Calculated properties

Task: estimate the rVV10 result for triclinic V₂O₅ (vanadium oxide) (P1̄) (+2% uniaxial strain along [100], other dimensions held).
Answer: energy relative to the unstrained cell 0.633 meV/atom and uniaxial stress, positive in tension 0.728 GPa

Task: estimate the WC result for C40 VSi2 (P6222) (+1% biaxial strain in the (11-20) plane).
Answer: density of states within about 0.2 eV of the Fermi level 0.597 states/eV per atom